Calculated properties

compound, space group, case, functional, result
Ti₂NiAl₅, "P2, no. 3", at p = 16 GPa, LDA, volume per atom 13.1 Å^3/atom
TlCoSb, "Pna2₁, no. 33", -, PBE, unit-cell parameter a 6.364 Å; length of lattice vector b 13.24 Å; unit-cell edge length c 6.218 Å